Calculated properties

When Zr3HfSe2S6 (C2) is calculated with DFT (PBEsol) (remark: doubtful: it includes the strain energy of another functional's geometry), the mixing enthalpy with respect to C222 HfZr3S8 and C222 HfZr3Se8 is 11.42 meV per atom.
We ran r2SCAN meta-GGA on HfZr3Se7S (C2) and found that its mixing enthalpy with respect to C222 HfZr3S8 and C222 HfZr3Se8 is -3.054 meV per atom.